Calculated properties

* Ba2TiRuO6 (P4/mmm, no. 123), under biaxial strain of +1% in the (100) plane: DFT-HSE06 calculated band gap 0.0 eV
* ScNbN2O (Cmmm, no. 65), +2% strain applied along the [010] axis: GW (G0W0 from PBE) calculated band gap 2.2 eV
* NbAsO5 (Cc, no. 9): r2SCANh calculated band gap 3.2 eV
* W2SSe2Te (P3m1, no. 156): GW (G0W0 from PBE) calculated band gap 1.1 eV
* AlBNP (P-6m2, no. 187), under biaxial strain of +1% in the (0001) plane: LAK calculated band gap 0.4 eV
* EuSn3 (P4/mmm, no. 123): DFT (LDA) calculated band gap 0.0 eV
* InH2F (P4/mmm, no. 123): DFT-PBEsol calculated band gap 0.0 eV
* CaAl2ZrO6 (I-42m, no. 121), P = 5 GPa: HSE06@PBE calculated band gap 4.7 eV